Simulation summary

With MACE-MPA-0 (machine-learned potential), we obtain for monoclinic cadmium tin oxide (Cd2Sn3O8) (C2/m) a lowest Γ-point phonon frequency excluding acoustic modes (imaginary reported as negative) of 87.98 cm^-1. With PET-OMat-S (machine-learned potential), we obtain for orthorhombic tantalum niobium phosphide (TaNbP2) (Imm2) a lowest Γ-point phonon frequency excluding acoustic modes (imaginary reported as negative) of 156.5 cm^-1. With PBE, we obtain for ZrMoSi (Fmmm) a lowest Γ-point phonon frequency excluding acoustic modes (imaginary reported as negative) of 124.2 cm^-1. With LDA, we obtain for monoclinic Ge2SeTe (P21/m) a lowest Γ-point phonon frequency excluding acoustic modes (imaginary reported as negative) of 28.59 cm^-1. With MACE-MPA-0 (machine-learned potential), we obtain for rhombohedral Pb4SnSe3Te2 (R3m) a lowest Γ-point phonon frequency excluding acoustic modes (imaginary reported as negative) of 12.67 cm^-1. With PBEsol, we obtain for rhombohedral yttrium scandium indium nitride (YScIn2N4) (R-3m) a lowest Γ-point phonon frequency excluding acoustic modes (imaginary reported as negative) of 85.75 cm^-1. Calculations on monoclinic Ge5STe4 (Cm) with PET-OMat-S (machine-learned potential) yield a lowest Γ-point phonon frequency excluding acoustic modes (imaginary reported as negative) of 39.01 cm^-1. Calculations on MgCdZnO3 (P3m1) with MACE-MPA-0+D3(BJ) (machine-learned potential) yield a lowest Γ-point phonon frequency excluding acoustic modes (imaginary reported as negative) of 50.02 cm^-1. With PET-MAD-S 1.6 (machine-learned potential), we obtain for monoclinic hafnium niobium carbide (Hf5NbC6) (C2/m) a lowest Γ-point phonon frequency excluding acoustic modes (imaginary reported as negative) of 117.9 cm^-1. With MACE-MPA-0 (machine-learned potential), we obtain for tetragonal Ti2PtZn intermetallic (P4mm) a lowest Γ-point phonon frequency excluding acoustic modes (imaginary reported as negative) of 120.6 cm^-1. Calculations on HfSiC2 (R3m) with PBE yield a lowest Γ-point phonon frequency excluding acoustic modes (imaginary reported as negative) of 129.7 cm^-1. Calculations on monoclinic Bi2Sb2SeTe5 (Cm) with PET-OMAD-S (machine-learned potential) yield a lowest Γ-point phonon frequency excluding acoustic modes (imaginary reported as negative) of 31.88 cm^-1. With PET-OMat-S (machine-learned potential), we obtain for CoNiCu2Al6 (P3m1) a lowest Γ-point phonon frequency excluding acoustic modes (imaginary reported as negative) of 95.45 cm^-1. Calculations on monoclinic scandium indium nitride (Sc5InN6) (C2/m) with PET-OMAD-S+D3(BJ) (machine-learned potential) yield a lowest Γ-point phonon frequency excluding acoustic modes (imaginary reported as negative) of 130.9 cm^-1. Calculations on In2TeSe (R3m) with PBE+D3(BJ) yield a lowest Γ-point phonon frequency excluding acoustic modes (imaginary reported as negative) of 35.65 cm^-1. Calculations on monoclinic CoNiGeSi (P21/m) with MACE-MPA-0 (machine-learned potential) yield a lowest Γ-point phonon frequency excluding acoustic modes (imaginary reported as negative) of 122.5 cm^-1. With SevenNet-l3i5 (machine-learned potential), we obtain for orthorhombic hafnium zirconium carbide (Hf3Zr2C5) (Immm) a lowest Γ-point phonon frequency excluding acoustic modes (imaginary reported as negative) of 96.82 cm^-1. With MACE-MPA-0+D3(BJ) (machine-learned potential), we obtain for tetragonal potassium lanthanum titanium oxide (KLaTi2O6) (I-42m) a lowest Γ-point phonon frequency excluding acoustic modes (imaginary reported as negative) of -65.64 cm^-1. With PET-OMat-S (machine-learned potential), we obtain for TiWO5 (Pmn21) a lowest Γ-point phonon frequency excluding acoustic modes (imaginary reported as negative) of 29.87 cm^-1. With PBEsol, we obtain for RuFe2Pd (P4/mmm) (remark: not the ground state) a lowest Γ-point phonon frequency excluding acoustic modes (imaginary reported as negative) of 126.9 cm^-1. Calculations on orthorhombic BaPd2SbBi (Pmm2) with PBE yield a lowest Γ-point phonon frequency excluding acoustic modes (imaginary reported as negative) of -29.06 cm^-1. Calculations on an ultrathin sheet of PbFCl-type SrFI (2 layers) with SevenNet-0+D3(BJ) (machine-learned potential) yield a lowest Γ-point phonon frequency excluding acoustic modes (imaginary reported as negative) of 14.51 cm^-1. Calculations on KCo2SbAs (I4mm) with PBEsol yield a lowest Γ-point phonon frequency excluding acoustic modes (imaginary reported as negative) of 107.9 cm^-1. Calculations on TaNbC2 (P4/mmm) with MACE-MPA-0 (machine-learned potential) yield a lowest Γ-point phonon frequency excluding acoustic modes (imaginary reported as negative) of 139.9 cm^-1. Calculations on hexagonal CrMo3C2N2 (P-6m2) with SevenNet-l3i5 (machine-learned potential) yield a lowest Γ-point phonon frequency excluding acoustic modes (imaginary reported as negative) of 77.39 cm^-1. With PBEsol, we obtain for Mn2CdSi (P4/mmm) a lowest Γ-point phonon frequency excluding acoustic modes (imaginary reported as negative) of 114.6 cm^-1. Calculations on SnGePCl (Pmn21) with rev-vdW-DF2 yield a lowest Γ-point phonon frequency excluding acoustic modes (imaginary reported as negative) of -37.27 cm^-1. With PET-OMat-S (machine-learned potential), we obtain for tetragonal Fe4Ni intermetallic (I4/mmm) a lowest Γ-point phonon frequency excluding acoustic modes (imaginary reported as negative) of 155.3 cm^-1. Calculations on tetragonal YTaGa6 intermetallic (I4mm) with PET-MAD-S 1.6 (machine-learned potential) (remark: doubtful: it relaxed to a cell whose proportions differ from the given one's by over 8%) yield a lowest Γ-point phonon frequency excluding acoustic modes (imaginary reported as negative) of 70.61 cm^-1. Calculations on Al4As3Sb (R3m) with PET-MAD-S 1.6+D3(BJ) (machine-learned potential) yield a lowest Γ-point phonon frequency excluding acoustic modes (imaginary reported as negative) of 49.07 cm^-1. With PET-OMat-S (machine-learned potential), we obtain for rhombohedral Ga5PAs2Sb2 (R3m) a lowest Γ-point phonon frequency excluding acoustic modes (imaginary reported as negative) of 34.90 cm^-1. Calculations on rhombohedral K4PtNi intermetallic (R-3m) with PET-OMat-S (machine-learned potential) yield a lowest Γ-point phonon frequency excluding acoustic modes (imaginary reported as negative) of 36.04 cm^-1.